DFT (r2SCAN) gives orthorhombic Sr-Au-Zn-Sn compound SrAu2ZnSn [F222] (F222 ordering) an electronic DOS in a window of about ±0.4 eV centered on the Fermi energy of 0.417 states/eV per atom and a relative energy vs. I-4m2 ordering of 3.292 meV/atom. MACE-MPA-0+D3(BJ) (machine-learned potential) predicts that gamma-indium(II) selenide [No. 160] has a cell volume per atom of 30.2 A^3/atom. DFT-LDA predicts that tetragonal Al<sub>3</sub>Cu<sub>2</sub>Pd [No. 123] (remark: doubtful: it includes the strain energy of another functional's geometry) has a ΔE<sub>f</sub> of -0.44 eV atom⁻¹. r²SCAN0 predicts that rhombohedral CaGeS<sub>2</sub>O<sub>8</sub> [No. 166] has a calculated electronic band gap of 5.88 eV. DFT (r2SCAN) gives rhombohedral CoB<sub>2</sub>PbO<sub>6</sub> [No. 148] a largest local spin magnetic moment μ<sub>spin</sub> of 2.719 μ_B. PET-MAD-S 1.6 (machine-learned potential) gives trigonal sodium hexafluorostannate(IV) [No. 162] a B<sub>0</sub> of 49 GPa. GAM gives triclinic C<sub>26</sub>H<sub>34</sub>N<sub>4</sub> [No. 2] a calculated direct gap E<sub>g</sub>,dir of 1.788 eV. DFT (PBEsol) predicts that orthorhombic Ta<sub>2</sub>NaKO<sub>6</sub> [No. 38] (+3% biaxial strain in the (100) plane) has a total energy per atom referenced to zero strain of 21.41 meV/atom and an average in-plane stress (σ<sub>xx</sub> + σ<sub>yy</sub>)/2 (tensile > 0) of 7.752 GPa. SevenNet-0 (machine-learned potential) predicts that orthorhombic Ta<sub>4</sub>Hf [No. 69] has a ΔE<sub>f</sub> of 0.04 eV atom⁻¹. N12 predicts that cubic GaCoNiV [No. 216] has a net spin moment of 0.24 μB per atom. r²SCAN0 gives rhombohedral sodium indate [No. 166] (-0.8% uniaxial strain along [1-100]) a calculated direct gap E<sub>g</sub>,dir of 4.803 eV. In experiments on unstrained NaInO2 (R-3m), the band gap is 3.9 eV (powder). mBEEF gives monoclinic Zn<sub>6</sub>AgCuMg [No. 8] (+1.5% biaxial strain in the (010) plane) an electronic DOS in a window of about ±0.2 eV centered on the Fermi energy of 0.261 states/eV per atom.